When Cu$_{3}$BrI$_{2}$ (space group Cm) (ordered, space group Imm2) is calculated with vdW-DF, the V/N is 28.3 A^3/atom.
We ran PBEsol on Hf$_{2}$PtNiSi$_{2}$ (space group P2$_{1}$/m) and found that its V/N is 15.0 A^3/atom.
We ran r²SCAN on Pd$_{4}$Au$_{3}$Ag$_{2}$Sn$_{3}$ (space group P$\bar{3}$m1) and found that its V/N is 17.7 A^3/atom.
We ran PET-OMAD-S (machine-learned potential) on Ni$_{3}$Sn$_{2}$Sb$_{2}$ (space group C2/m) (under biaxial strain of -1% in the (100) plane) and found that its V/N is 17.6 A^3/atom.